## bare (111)-oriented copper surface, surface Cu atom (bonded to 9 Cu, and to Zn of the adsorbate; level with the adsorbate-free surface's top heavy atom; one of 3 alike) beside the adsorbed product of the step ZnEt* → Zn* + Et* (earlier: ZnEt2 dissociates at its bond to Et), surface coverage 1.14 nm⁻²
PBEsol ΔSCF on r2SCAN+rVV10 geometries results
remark: its lab check passed, but had no case like this; the product may have lower forms
EB(Cu 2p3/2) (EF = 0, calibrated to one experimental line): 932.83 eV
binding energy offset of the copper 2p3/2 photoemission peak from the substrate's own peak: 0.02 eV